Calculated properties

[DFT (LDA)] lithium chloride, (110) thin film, roughly 12 Å in thickness, outermost Li sites occupied by Na: VBM depth below vacuum = 5.33 eV
[rSCAN] Ga2SeS (R3m), sheet, 2 layers (remark: doubtful): VBM depth below vacuum = 5.77 eV
[r²SCAN+D3(BJ)] NaCN4H3O (Pmma, no. 51), atomically thin sheet, thickness 1 layer: VBM depth below vacuum = 6.74 eV
[PBEsol+U] wolframite-type indium orthovanadate (001) (P2/c, no. 13), 9.8 Å thick layer: VBM depth below vacuum = 6.70 eV